Simulation summary

PET-OMat-S (machine-learned potential) run on PbZnSe2 (P-6m2) (remark: doubtful: it includes the strain energy of another functional's geometry) finished: formation energy = -0.41 eV/atom